PET-OMat-S (machine-learned potential) run on Cu2ZnTiS2Se2 (space group #40) finished: formation energy = -0.61 eV per atom
PET-OMat-S (machine-learned potential) run on Hg6S2SeTe3 (space group #156) finished: formation energy = -0.12 eV per atom
r²SCAN+rVV10 run on GeS3 (space group #11) finished: formation energy = -0.15 eV per atom
DFT-r2SCAN run on silver antimony sulfide (space group #99) finished: formation energy = -0.21 eV per atom [lab value: AgSbS2 (phase not stated): formation enthalpy = -103 kJ/mol, or -0.267 eV/atom (298 K, EMF)]
DFT-r2SCAN run on K2FeSe2 (space group Ibam) finished: formation energy = -1.06 eV per atom
WC run on Zr3Ir2RhAl3 intermetallic (space group #189) (remark: doubtful: it includes the strain energy of another functional's geometry) finished: formation energy = -0.92 eV per atom
DFT-r2SCAN run on Cs2PbF6 (cesium lead fluoride) (space group #225) finished: formation energy = -2.63 eV per atom
mBEEF run on Hf5Pd2 intermetallic (space group #139) (remark: doubtful: it includes the strain energy of another functional's geometry) finished: formation energy = -0.34 eV per atom
DFT (LDA) run on Ca4AgO5 (calcium silver oxide) (space group #87) (remark: doubtful: it includes the strain energy of another functional's geometry) finished: formation energy = -2.85 eV per atom
PET-OMat-S (machine-learned potential) run on TiRu3 intermetallic (space group #221) finished: formation energy = -0.17 eV per atom
DFT-r2SCAN run on ZnWN2 (zinc tungsten nitride) (space group #186) finished: formation energy = -0.45 eV per atom
SCAN run on Sn2BiSbTe5 (space group Cmc21) (remark: doubtful: it includes the strain energy of another functional's geometry) finished: formation energy = -0.06 eV per atom
rev-vdW-DF2 run on Sn3SSe5 (space group Cm) finished: formation energy = -0.37 eV per atom
PET-OMat-S (machine-learned potential) run on TiGe2 (space group I4/mmm) finished: formation energy = -0.27 eV per atom
r²SCAN+rVV10 run on Sr2Pb4I11Br (space group Pm) finished: formation energy = -1.43 eV per atom
AM05 run on rhombohedral BiAlO3 (space group R3c) finished: formation energy = -2.20 eV per atom
DFT-r2SCAN run on Ta2TiO6 (space group C2/m), C2/m order with 33% unlike pairs finished: formation energy = -3.06 eV per atom
LAK run on Y6Ga2CN (space group #123) (remark: doubtful: it includes the strain energy of another functional's geometry) finished: formation energy = -0.84 eV per atom
PET-MAD-S 1.6 (machine-learned potential) run on Ag6HgGa intermetallic (space group #123) finished: formation energy = 0.02 eV per atom
DFT-HSE06 run on MgCd3Ta2Pd18 (space group I4mm) finished: formation energy = -0.55 eV per atom
SevenNet-0 (machine-learned potential) run on CoMn2Ni6 (space group C2/m) finished: formation energy = 0.00 eV per atom
PET-OMat-S (machine-learned potential) run on KTcBr6 (potassium technetium bromide) (space group #148) finished: formation energy = -0.82 eV per atom
PET-OMat-S (machine-learned potential) run on Fe3Mn2 (space group I4/mmm) finished: formation energy = 0.04 eV per atom
DFT-HSE06 run on B6P5As (space group #8) (remark: doubtful: it includes the strain energy of another functional's geometry) finished: formation energy = -0.42 eV per atom